| formula | space group | system | method | result |
|---|---|---|---|---|
| Heusler Ni2MnSb | - | 121Sb Mössbauer spectroscopy | r²SCAN | δ(Sb) relative to InSb 3.33 mm/s; eQV_zz(Sb) 0.00 mm/s |
| ScNi5Sb | P4/mmm, tetragonal | 121Sb Mössbauer spectroscopy | r²SCAN | δ(Sb) relative to InSb 2.04 mm/s; eQV_zz(Sb) 0.88 mm/s; electric field gradient Vzz at Sb -2.00 ×10²¹ V/m²; EFG asymmetry parameter η at the Sb site 0.00 |
| Sr2Pd4Sn3Sb | P-4m2, tetragonal | 121Sb Mössbauer spectroscopy | r²SCAN | δ(Sb) relative to InSb 0.19 mm/s; eQV_zz(Sb) 7.96 mm/s; electric field gradient Vzz at Sb -18.1 ×10²¹ V/m²; EFG asymmetry parameter η at the Sb site 0.00 |
| LaCuSb | P-6m2, hexagonal | 121Sb Mössbauer spectroscopy | r²SCAN | δ(Sb) relative to InSb 2.11 mm/s; eQV_zz(Sb) 3.37 mm/s; electric field gradient Vzz at Sb -7.69 ×10²¹ V/m²; EFG asymmetry parameter η at the Sb site 0.00 |